First-principles data

We ran RPBE//rev-vdW-DF2 on the reaction SiCl2I2* → SiClI2* + Cl* on Si-terminated Mo3Si(110) (remark: not checked against measurements) and found that its reaction energy with each species adsorbed separately is -0.47 eV.

When the reaction CH3CH(CH3)OH* → CH3CH(CH2)OH* + H* on Ru(0001) precovered with 1.9 (EtCp) per nm² (1.59 nm² cell) is calculated with rev-vdW-DF2, the C-H separation at the saddle point for the dissociating bond is 1.51 angstrom, the magnitude of the imaginary frequency at the transition state in the rigid-slab approximation is 911 cm⁻¹, the q_Bader(ads) at the TS is -0.20 e and the ZPE correction to Ea,fwd is -0.16 eV.

We ran RPBE on r²SCAN+rVV10 geometries on single Rh atom on freestanding pristine monolayer HfSe₂ in the 1T phase (remark: the same calculation in r2SCAN+rVV10 missed its lab check) and found that its Eb at the lowest-energy site, relative to the free atom (positive = bound) is 3.65 eV.

When bond scission in SiCl₂I* yielding SiCl₂* + I* on Si-terminated TiSi(210) (axes chosen so that b < c < a) is calculated with rev-vdW-DF2 (remark: this method missed its lab check), the activation energy from the adsorbed reactant is 0.05 eV.

When a Ga atom (neighbours O at 1.89, 1.91, 1.93, 1.98 and 2.08 Å; nearest metal Zn at 2.85 Å; 3.33 Å from the defect) at interstitial H (charge +1; as a hydroxyl; nearest metals Ga at 2.4 Å, Zn at 2.5 Å, In at 2.5 Å, Zn at 2.7 Å and In at 2.7 Å) in In-Ga-Zn oxide (amorphous, 4:2:3 metal atomic ratio) is calculated with r²SCAN ΔSCF (remark: not checked against measurements; a learned potential made the glass; without the cell's charged background, about 0.2 eV higher per unit of positive charge), the Ga 2p core-level binding energy shift relative to the Ga average in the defect-free film is 0.46 eV.

When Ca on C's site in C (Fd-3m) (charge -1, 1 unpaired electron) is calculated with r²SCAN + T-matrix (remark: not checked against measurements; leaves out scattering by the defect's spin or reorientation), the resonance frequency for phonon scattering is 3.8 THz.

We ran a mean-field microkinetic model on rev-vdW-DF2 (worse than guessing on published processes) on thermal ALD of MoSi2 on Si-terminated tetragonal MoSi2(112) from Mo(N(CH3)2)4, then Si2H6 (doses: 10 Pa for 2 s then 100 Pa for 10 s, with 5 s purges) (remark: this model missed its lab check; growth from the precursor alone may be false; the model has no sink for the precursor's carbon, so any that stays limits growth; saturation is unsure, as dense layers rebuild the surface; no growth of MoSi2, with solid Si3N4 favoured; that may be false, as this functional puts deposition too far uphill) and found that its net Mo GPC at 100 °C is 0.00 atoms/nm² and its net Si GPC at 100 °C is 0.00 atoms/nm².

When the originally bare (101̄0) face of wurtzite-type ZnO after uptake of 4.5 HF molecules per square nanometer (surface area of 1.34 nm² per cell) is calculated with HSE06//r²SCAN+rVV10 (remark: a rebuilt layer, which a real surface needn't reach), the Ev of the slab relative to E_vac is -7.64 eV and the CBM of the slab vs. vacuum is -5.03 eV.

We ran HISS on the O-site N dopant in amorphous InGaZnO (In/Ga/Zn = 2/1/2) (in place of an O atom that was bonded to Zn at 2.03 and 2.08 Å and In at 2.11 and 2.25 Å, Fermi level at the bottom of the conduction band, with 1/2 N₂ and 1/2 O₂ as references) (remark: a learned potential made the glass; not checked against measurements, and a related check on crystals missed; one site in one model) and found that its formation energy in charge state +1 is 6.07 eV and its formation energy in charge state -1 is 3.73 eV.

When the recoil ejection of SiCl3 from the surface of H-terminated Si(111) (one H per surface Si) after addition of 3.5 HCl per nm² (T = 0 K, supercell area 1.15 nm², one trajectory following a 3.779 eV outward normal recoil of the whole SiCl₃ species, with its Si atom 1.10 Å deeper than the topmost atom and 1 Si–Si bond to the surface) is calculated with r²SCAN molecular dynamics, the peak restoring force on the SiCl₃ group is 2.10 eV/Å, the upward displacement of the SiCl₃ at maximum restoring force is 1.28 angstrom, the angle of departure from the surface normal as the recoiling SiCl₃ comes clear is 34 °, the in-plane COM kinetic energy of the outgoing SiCl₃ as it escapes the surface is 0.04 eV, the ro-vibrational KE of SiCl₃ upon detachment from the surface is 0.05 eV and the kinetic energy of the substrate when the SiCl₃ group clears the surface is 0.69 eV.

When Hf₂CuSi₄ (hafnium copper silicide) (Cmcm) (r²SCAN meta-GGA geometry, axes labelled b, a, c from longest to shortest) is calculated with LAK + Boltzmann transport with a constant mean free path (remark: not checked against measurements), the transverse orbital magnetoresistance Δρ/ρ at Bλ = 100 T nm (averaged over three axes) is 3.4 %, the transverse orbital magnetoresistance Δρ/ρ at Bλ = 1000 T nm (averaged over three axes) is 90 %, the ordinary (orbital) longitudinal magnetoresistance averaged over three axes at a field–mean-free-path product of 100 T nm is 1.6 % and the ordinary (orbital) longitudinal magnetoresistance averaged over three axes at a field–mean-free-path product of 1000 T nm is 22 %.

When a C atom (bonded to 3 H and N; one of 8 alike) of intact adsorbed Hf(NMe2)4 on Ir(111) (clean surface) (surface coverage 0.98 nm⁻²) is calculated with RPBE ΔSCF on r²SCAN+rVV10 geometries (remark: its lab check passed, but had no case like this), the C 1s XPS peak position on a Fermi-referenced binding-energy scale calibrated with one measured line is 284.64 eV.